Simulation summary

1. FE Hf0.5Zr0.5O2(111) (Pca2_1) between (111)-oriented rhodium plates with no voltage across them, 6 cation planes thick, ordered alloy, fcc Rh strained to fit the film, abrupt single-domain model, polarization counted from cubic fluorite, with 1 O removed for each outermost cation at its top interface, polarized away from the top interface, at the interface that the polarization points toward: r2SCAN+rVV10 (remark: not checked against measurements) areal number density of film Hf to electrode Rh contacts 13.3 per nm², shortest contact distance between film Hf and electrode Rh atoms 2.88 Å, average Hf–Rh contact length (Hf in the film, Rh in the electrode) 3.22 Å
2. monoclinic hafnium oxide, Ag interstitial defect (Ag_{i}), charge 0, spin 1/2, about C1 symmetry, nucleus: O with 4 Hf at 2.11 to 2.32 Å, 2.9 Å from the atom with the most spin: r2SCAN on HSE06 geometries (remark: this charge is never the stable one) ¹⁷O CQ 0.50 MHz, site spin magnetisation (Voronoi-cell integration) 0.062 electrons
3. gas-phase dissociation IrCp(CO)(thf) → IrCp(thf) + CO, thf: tetrahydrofuran: ωB97M-V//ωB97X-D3(BJ) (remark: not checked against measurements; far from the other functionals; a ground state's spin is unsure) BDE at 0 K 2.70 eV
4. HfF4 surface with (100) orientation, ligand transfer F* + AlH(CH3)2 → H* + AlF(CH3)2, which hands H to a top Hf atom (originally bonded to 6 F), 1.52 nm² cell: transition-state theory on ωB97M-V//r2SCAN+rVV10 (remark: r2SCAN+rVV10 missed its lab check on barriers; a higher saddle may lie on the way; a lower path may exist; the products lie above the transition state) log10 of the rate constant (s⁻¹) from the adsorbed state at 150 °C 7.2, log10 of the rate constant (s⁻¹) from the adsorbed state at 250 °C 8.2, log10 of the rate constant (s⁻¹) from the adsorbed state at 350 °C 8.9
5. α-alumina, Mo interstitial defect (Mo_{i}), net spin 2 μB at charge +2 and 1 μB at charge +1: DD-r2SCAN ΔQ (+2/+1) 1.00 amu^½ Å, largest single-atom relaxation between charge states +2 and +1 0.07 Å
6. clean β-Si3N4(10-10) surface, C atom (in a molecule with no bond to the surface; bonded to 3 H and Ga; C-Ga 1.92 Å) of intact adsorbed GaMe3, coverage 0.76 per nm²: r2SCAN on r2SCAN+rVV10 geometries (remark: partly dissociated, with a bond stretched by over 18%; at best metastable, as a reacted form is lower; less sure, as electrons probably drifted into a level that the hole pulls down; a charge-transfer final state, so the main line may lie higher) q_Bader(C) with the core hole (hole charge included) -1.24 e, Bader electrons gained by the adsorbate upon core-hole creation (overestimates the charge transfer) 0.44
7. the reaction Al(CH3)3F* → Al(CH3)3* + F* on Al-terminated Al3Ta(110) precovered with 8.6 C per nm², 1.4 nm² cell: harmonic transition-state theory on RPBE//rev-vdW-DF2 (remark: the surface itself rearranges; the layer rearranges into a lower form than its reference; the layer has a lower arrangement that the search missed; counts from the reactant's rearranged layer; may include a further rebuilding of the surface; further bonds break past the saddle) lg(k_fwd/s⁻¹) at 200 °C 5.1, lg(k_fwd/s⁻¹) at 300 °C 6.7, lg(k_fwd/s⁻¹) at 400 °C 7.9
8. Ni2Si (dinickel silicide) [Pnma, no. 62], Br interstitial defect (Br_{i}), another low site, Br takes a site of Si and pushes that atom out, Br next to 10 Ni and 1 Si, one Si atom moved from its own site to a site of Ni, host Ni displaced off the lattice sites, 0.19 Å from the nearest ideal Si site: DFT-r2SCAN (remark: not checked against measurements; the whole cell distorts with the interstitial, so it may depend much on the cell's size; the small cell strains the interstitial, raising its energy) relative site energy vs. the r2SCAN ground-state site (Br next to 9 Ni and 1 Si, Si and Ni host atoms moved off lattice sites), ZPE not included 0.07 eV
9. H-covered 4H-SiC(11-20), reaction CH4(g) + H* → CH3* + H2(g) (exchange with a surface group; the two bonds swap partners) at a surface Si atom, 1.07 nm² cell: transition-state theory on HSE06-D3(BJ)//r2SCAN+rVV10 with a ωB97M-V cluster correction (remark: not checked against measurements) common logarithm of the reaction rate in s⁻¹ per open site under 1 Torr of reactant gas at 1100 °C -8.9, common logarithm of the reaction rate in s⁻¹ per open site under 1 Torr of reactant gas at 1350 °C -6.8, common logarithm of the reaction rate in s⁻¹ per open site under 1 Torr of reactant gas at 1600 °C -5.2
10. cubic gallium arsenide, Sb diffusing interstitially, path: the lowest for long-range travel, charge +1: DFT-r2SCAN Em 0.91 eV
11. pristine Si0.5Ge0.5(100) in the p(2×2) asymmetric-dimer configuration, recoil ejection of Ge from the surface, kick along the outward normal to the Ge atom, which has 3 Ge-Ge and 1 Ge-Si bonds to the surface and lies 1.50 Å below the highest atom, 1.22 nm² cell at 0 K: r2SCAN molecular dynamics (remark: not checked against measurements; it probably has to squeeze past another atom) threshold recoil energy 9.31 eV, recoil threshold in units of the frozen-atom removal energy 1.38
12. interstitial Ge in amorphous SiBCN containing 8% H, charge 0, mean over cells: DFT-r2SCAN (remark: not checked against measurements; the glass is a bond-switching model; the guest binds to a flaw of the glass in some cells; a lower path may be missing) barrier for 10 Å migration out of its deepest site 2.74 eV
13. reaction SiH2Cl2* → SiHCl2* + H* on Si-terminated C54-TiSi2(111) precovered with 3.9 (Cp) per nm², 1.82 nm² cell: harmonic transition-state theory on r2SCAN+rVV10//rev-vdW-DF2 (remark: the same calculation in rev-vdW-DF2 missed its lab check on clean surfaces' barriers; the layer has a lower arrangement that the search missed; the barrier may be too high, as the path starts above the reactants' lowest state; the surface itself rearranges; the layer rearranges into a higher form than its reference, and a lower one may exist; the saddle is mainly another motion than the bond's breaking) lg(k_fwd/s⁻¹) at 200 °C -0.2, lg(k_fwd/s⁻¹) at 300 °C 1.8, lg(k_fwd/s⁻¹) at 400 °C 3.1, log10 of the reactive sticking coefficient at 300 °C, neglecting site blocking by the layer -11.2
14. a-Si:H supercell of composition H12Si108 (hydrogen atomic fraction 10%), reaction Si-Si + HCl → Si-Cl + H-Si of one molecule with one Si-Si bond, mean over 3 typical bonds: r2SCAN on r2SCAN+rVV10 geometries (remark: the same calculation in r2SCAN+rVV10 missed its lab check on reaction energies; a learned potential made the glass; some cells of the glass have a lower form; many such bonds gave no path; at some sites the attacked bond doesn't fully break) overall reaction energy from the free gas molecule and guest-free glass to the product (negative if downhill) 0.69 eV
15. β-gallium oxide [C2/m, no. 12], Li–Fe complex (Li_{Ga}–Fe_{Ga}), charge +1, spin 3, on the Ga site with 4 O at a mean 1.84 Å and the Ga site with 6 O at a mean 2.00 Å, about C1 symmetry, nucleus: O with 3 Ga at 1.85 to 2.01 Å, 5.79 Å from the atom with the most spin: r2SCAN on HSE06 geometries ¹⁷O CQ 2.23 MHz, site spin magnetisation (Voronoi-cell integration) 0.187 electrons
16. gaseous AlH2(NiPr2), name: (diisopropylamido)dihydridoaluminium: binary-encounter-Bethe (BEB) theory on G0W0 levels//ωB97X-D3(BJ) (remark: not checked against measurements) total electron-impact ionization cross section at 70 eV 24.0 Å², total electron-impact ionization cross section at 100 eV 23.1 Å², total electron-impact ionization cross section at 200 eV 17.9 Å², total electron-impact ionization cross section at 500 eV 10.4 Å², total electron-impact ionization cross section at 1000 eV 6.23 Å²
17. amorphous In-Ga oxide (In:Ga = 1:2), O atom (bonded to 2 In and 1 Ga; 3.10 Å from the defect) at an O vacancy with one H 3.4 Å away (charge +1; as H on metal; the missing O was bonded to 1 In and 3 Ga; the metals nearest to the vacant site are Ga at 1.8 Å, Ga at 2.0 Å, Ga at 2.2 Å, In at 2.7 Å and Ga at 3.3 Å): LAK on r2SCAN geometries (remark: such values missed their lab check; a learned potential made the glass) ¹⁷O NMR quadrupolar coupling parameter C_Q 3.46 MHz
18. (2×1) Si(100) with Cl on every dimer atom, one each, etch step (*Si)2(*SiCl)SiCl + Cl(g) → Si-Cl-Si, with the radical bridging the two atoms whose bond has parted (Cl• breaking the Si-Si dimer bond; doped with P; P in place of a subsurface Si, two bonds from the site), 1.18 nm² cell: HSE06-D3(BJ)//r2SCAN+rVV10 (remark: not checked against measurements; a structure isn't fully relaxed; its electronic state is in doubt; without the halogen atom's spin-orbit coupling) energy of reaction, separated reactants to product -1.17 eV
19. bixbyite In2O3 [Ia-3], Ge on In's site next to Mg on In's site, charge +1, spin 1/2, on the In site with 6 O at a mean 2.18 Å and the In site with 6 O at a mean 2.19 Å, about C1 symmetry, nucleus: In with 6 O at 2.11 to 2.29 Å, 2.29 Å from the atom with the most spin: DD-PBE0 on HSE06 geometries (remark: a lower, rearranged state exists; the isotropic part lacks core polarization) isotropic part of the ¹¹⁵In hyperfine interaction -62.3 MHz, b(¹¹⁵In) (A∥ = a + 2b) -2.30 MHz
20. amorphous 2:3:1 indium-gallium-zinc oxide, O atom (neighbours Ga at 1.88 Å (which has 4 O), Zn at 2.09 Å (4 O), In at 2.21 Å (5 O), Ga at 2.23 Å (5 O); 2.1 Å from the defect) at an O vacancy (charge +2; the missing O was bonded to 1 In and 2 Ga; nearest metals In at 2.0 Å, Ga at 2.3 Å, Ga at 2.5 Å, Ga at 3.5 Å and Ga at 3.7 Å): r2SCAN with a full core hole (remark: such values missed their lab check; a learned potential made the glass; includes a lasting rearrangement of the glass) O K-edge onset energy relative to that of the same atom in the defect-free cell -0.64 eV, O K-edge absorption centroid shift relative to the same atom without the defect -0.47 eV
21. RuTi [Pm-3m, no. 221], F interstitial defect (F_{i}), under 1 bar of F2, if no compound forms: DFT-r2SCAN (remark: not checked against measurements) log10 of the fluorine solubility (atoms per host atom) at 100 °C -12.3, log10 of the fluorine solubility (atoms per host atom) at 400 °C -8.4, log10 of the fluorine solubility (atoms per host atom) at 800 °C -6.6
22. Ru (ruthenium) [P63/mmc, no. 194], foreign Mn atom on the (0001) crystal face, unreconstructed, with the A step (close-packed, with a square microfacet), on the vicinal (01-19) surface with terraces 10.5 Å wide on average, between A and B steps in turn, one Mn per 8.1 Å of step, with Mn in place of a top-layer Ru atom at the step's foot: r2SCAN+rVV10 on rescaled PBEsol geometries (remark: this functional magnetizes the slab) local magnetic moment on Mn 3.6 μB
23. FE Hf0.5Zr0.5O2(111) (Pca2_1) between (111)-oriented iridium plates with no voltage across them, 6 cation planes thick, ordered alloy, fcc Ir strained to fit the film, abrupt single-domain model, polarization counted from cubic fluorite, with 1/2 F added for each outermost cation at its top interface, polarized away from the top interface: LDA on r2SCAN+rVV10 geometries (remark: not checked against measurements) electric field in the film perpendicular to the interfaces (positive in the polarisation direction) -0.2 MV/cm
24. rutile germanium dioxide [P42/mnm, no. 136], vacancy–Si complex (v_{O}–Si_{Ge}), in its lowest form at each charge: DFT-HSE06 (remark: not checked against measurements) variation in defect formation energy with Fermi level at the top of the valence band, charge state +2, isotropic volume change of -1.5% -17 meV, variation in defect formation energy with Fermi level at the top of the valence band, charge state +2, isotropic volume change of +1.5% -5 meV, formation enthalpy change of the defect in charge state +2 with -2% equibiaxial strain in the (001) plane, Fermi energy at the valence-band edge -63 meV, formation enthalpy change of the defect in charge state +2 with +2% equibiaxial strain in the (001) plane, Fermi energy at the valence-band edge -131 meV, formation energy relative to the unstrained crystal at -1% strain under [100] uniaxial stress, charge +2, Fermi energy at the valence band edge -12 meV, formation energy relative to the unstrained crystal at +1% strain under [100] uniaxial stress, charge +2, Fermi energy at the valence band edge -21 meV
25. bare, unpassivated NiSi(010) (space group No. 62, Pnma setting, b shortest), Si atom (bonded to 3 H and N, and to 2 Ni of the surface) of intact adsorbed SiH3(NMe2), coverage 0.89 per nm²: r2SCAN+rVV10 (remark: the thin slab distorts; the surface is metastable, as it has a lower form) d_min(Si–H) 1.49 Å, d_max(Si–H) 1.71 Å, r(Si-N) 1.87 Å, shortest adsorbate–surface Si–Ni distance 2.21 Å, maximum bond length r_max(Si–Ni_surf) 2.27 Å, vertical position with respect to the top non-H surface atom prior to adsorption 2.0 Å
26. CHCHCHC surface species on tetragonal MoSi2(110) with Mo and Si in the outermost layer: RPBE//rev-vdW-DF2 (remark: the same calculation in rev-vdW-DF2 missed its lab check) formation energy (reference species: CH4(g), H2(g)) 5.29 eV
27. amorphous In-Zn oxide (In:Zn = 2:1), O atom (bonded to 3 In and 1 Zn; 3.88 Å from the defect) at an O vacancy holding two H (charge +2; as one H on metal and a hydroxyl; the missing O was bonded to 4 In; nearest metals In at 1.9 Å, In at 2.0 Å, In at 2.4 Å, In at 2.6 Å and In at 3.3 Å): HSE06 on r2SCAN geometries (remark: such values missed their lab check; a learned potential made the glass; includes a lasting rearrangement of the glass) ¹⁷O NMR quadrupolar coupling parameter C_Q 3.74 MHz
28. alpha-gallium nitride, vacancy–Zn complex (v_{Ga}–Zn_{Ga}), net spin 2 μB at charge -2 and 1 μB at charge -3, in a metastable form at charge -3: DFT-r2SCAN (remark: the pair isn't bound at some charges; this method missed its lab check) triple acceptor level (-2/-3) above Ev 1.73 eV, triple acceptor level (-2/-3) below Ec 0.64 eV
29. h-boron nitride [P63/mmc, no. 194], O–O complex (O_{N}–O_{N}), at the measured lattice, charge 0: DFT-r2SCAN (remark: such values missed their lab check, which had only other elements) initial-state chemical shift of the boron 1s binding energy for one atom 3.5 Å from the centre of the defect, referenced to the perfect lattice -0.03 eV, initial-state chemical shift of the boron 1s binding energy for one atom 3.7 Å from the centre of the defect, referenced to the perfect lattice 0.03 eV, initial-state chemical shift of the boron 1s binding energy for one atom 4.2 Å from the centre of the defect, referenced to the perfect lattice 0.45 eV
30. bare NiO(100), etch step *OH + *OH → *O + H2O(g) (H2O forming from OH and a neighbouring OH; once the site has reacted with 2 HBr), 1.38 nm² cell: r2SCAN+rVV10 (remark: no Hubbard U) O-H separation at the saddle point (bond formed in the reaction) 1.00 Å, interatomic O-H distance in the activated complex (bond cleaved by the reaction) 1.74 Å, O–Ni separation at the saddle point (shortest of 3 bonds broken in the reaction) 2.09 Å, O–Ni separation at the saddle point (longest of 3 bonds broken in the reaction) 2.99 Å, lower-bound estimate of the imaginary harmonic frequency at the transition state 189 1/cm
31. gas-phase ion-pair formation e⁻ + RhCp(vtms)(CO) → RhCp(vtms)⁻ (rearranged) + CO⁺ + e⁻, vtms: vinyltrimethylsilane: B2GP-PLYP-D3(BJ)//ωB97X-D3(BJ) (remark: not checked against measurements) thermochemical threshold Eth(0 K) 15.06 eV
32. short-circuited bottom SrRuO3(001) (SrO-terminated) / tetragonal P4mm PbTiO3(001) / top SrVO3(001) (SrO-terminated) capacitor, 17 cation planes thick, ending in TiO2, cubic perovskite SrRuO3 and cubic perovskite SrVO3 strained to fit the film, abrupt single-domain model, polarized away from the top interface, reached by spontaneous reversal from the opposite polarity: RPBE on r2SCAN+rVV10 geometries (remark: not checked against measurements; carriers spilled into the film in r2SCAN+rVV10, so barriers and fields reflect a pinned band edge, not the interface) electric field in the film perpendicular to the interfaces (positive in the polarisation direction) -3.4 MV/cm